Compound & Case & Method & Remark & Result \\
\hline
α-cristobalite SiO2(101) surface with a single-silanol density of 4.9 nm⁻² & reaction O-Mg(C5H5)* + NH3 → O-Mg(NH2)* + CpH (co-reactant's ligand exchange; following O-H* + MgCp2 → O-Mg(C5H5)* + CpH; the grafted Mg is bonded to one O and one OH of the surface), in-plane supercell area 1.63 nm² & transition-state theory on ωB97M-V//r2SCAN+rVV10 & r2SCAN+rVV10 missed its lab check on barriers & log10 k (s⁻¹) for barrier crossing from the adsorbed state, 400 °C 1.5 \\
otherwise clean Si(001)-2×1 & reaction PHC(CH3)3* → PC(CH3)3* + H* (decomposition of an adsorbed fragment; the group's H moves to a surface Si atom that is three or more bonds from its site, and its P atom bonds to a surface Si atom that is two bonds from its site) at the two atoms of one dimer (Si-PHC(CH3)3 and Si-H), 2.36 nm² cell & transition-state theory on r2SCAN+rVV10 & this method missed its lab check on barriers & log k (base 10, s⁻¹), 400 °C 6.4; log k (base 10, s⁻¹), 600 °C 7.8; log k (base 10, s⁻¹), 800 °C 8.8; log k (base 10, s⁻¹), 1000 °C 9.4 \\
Si(110) surface with all other surface sites capped by H & reaction SiH2Cl2(g) → SiHCl2* + H* (dissociative adsorption) at two bonded surface atoms (bare Ge and bare Ge), in-plane supercell area 1.25 nm² & transition-state theory on r2SCAN+rVV10 & this method missed its lab check on barriers & log10 k (s⁻¹) for barrier crossing from the adsorbed state, 800 °C 8.8; log10 k (s⁻¹) for barrier crossing from the adsorbed state, 1000 °C 9.2 \\